DFT results

crystal, system, method, remark, result
amorphous In-Zn oxide (In:Zn = 2:1), "O atom (bonded to 1 In and 3 Zn at 1.93 to 2.45 Å), defect-free, quenched sample 1", r2SCAN with semicore states, such values missed their lab check; a learned potential made the glass, electric quadrupole coupling constant C_Q of the O-17 nucleus -1.54 MHz
clean (100)-oriented tungsten surface, "one impact of a neutral 25 eV He atom, θ = 0° from the surface normal, impact parameter b = 1.19 Å (W, top layer) and 1.11 Å (W, depth 1.5 Å), T_slab = 0 K, depth = 0 at the topmost host atom, negative above", r2SCAN molecular dynamics, "one trajectory, not a mean", potential energy gained by the system at time 12.4 fs 11.45 eV; potential energy gained by the system at time 13.8 fs 20.14 eV; potential energy gained by the system at time 20.1 fs 6.57 eV; potential energy gained by the system at time 26.4 fs 1.68 eV; potential energy gained by the system at time 30.4 fs 0.83 eV; potential energy gained by the system at time 36.2 fs 0.65 eV
elementary step CNH₂* → CNH* + H* on β-Mo₂N(001) (Mo/N termination), -, optB88-vdW//rev-vdW-DF2, not checked against measurements; the program warned about an electronic state, ΔEr (each adsorbed species calculated separately) 0.04 eV
rhombohedral Sb₂Te₃, "point defect H_Te, 6c Wyckoff site, 3 Sb neighbors, mean distance 3.00 Å", r2SCAN+rVV10 with HSE06 band edges, a charge may not be stable; a further charge may be stable; this method missed its lab check, minimum stable charge q_min -1 e
alpha-quartz SiO₂, "nearest-neighbor N_O–Hᵢ pair, charge -1, spin 1/2, about C1 symmetry, nucleus: O with 2 Si at 1.59 to 1.66 Å, 2.58 Å from the atom with the most spin", hybrid DFT (HSE06), this charge is never the stable one, Np↑ − Np↓ in the atom's PAW sphere 0.024 electrons
β-Si₃N₄(0001) substrate with reactive-site densities of 6.0 NH₂/nm² and 6.0 NH/nm², "reaction N-SiCl3* + N2H4 → N-SiCl2(NHNH2)* + HCl (co-reactant's ligand exchange; following N-H* + SiCl4 → N-SiCl3* + HCl; the grafted Si is bonded to one NH of the surface), 1.50 nm² supercell", ωB97M-V//r2SCAN+rVV10 with a CCSD(T) cluster correction, r2SCAN+rVV10 missed its lab check on barriers; other bonds change too, "energy barrier of the reverse surface reaction, from adsorbed products 0.92 eV; overall energy barrier including desorption (largest rise from any state to a later one) 1.01 eV"
amorphous InGaZnO4 (cooled at 270 K/ps), "O atom (bonded to 2 Ga and 1 Zn; 2.70 Å from the defect) at an O vacancy holding one H (charge +1; as H on metal; the missing O was bonded to 1 In, 1 Ga and 2 Zn; nearest metals Ga at 1.9 Å, In at 2.2 Å, Zn at 2.3 Å, Zn at 2.5 Å and Zn at 3.6 Å)", HSE06 on r2SCAN geometries, such values missed their lab check; a learned potential made the glass; includes a lasting rearrangement of the glass, electric quadrupole coupling constant C_Q of the O-17 nucleus 5.04 MHz
GaAs (F-43m) with Se on 6.25% of the As sites (1.4×10²¹ cm⁻³), "periodic array of neutral dopants, at the undoped r2SCAN lattice, no spin-orbit coupling", HSE06 on r2SCAN geometries, not checked against measurements, "ΔEV on doping (host-core aligned) -0.123 eV; fraction of spectral weight preserved at the valence band edge 98 %; Se contribution to the valence band maximum 3.4 %; ΔE_CBM (doped minus undoped, host cores aligned) -0.185 eV; Bloch character retained by the conduction band edge 97 %; Se contribution to the conduction band minimum 3.6 %"